{"compound": "CaPtSi₃", "space_group": "#107", "method": "DFT (PBE)", "magnetic moment [μB per atom]": 0.00}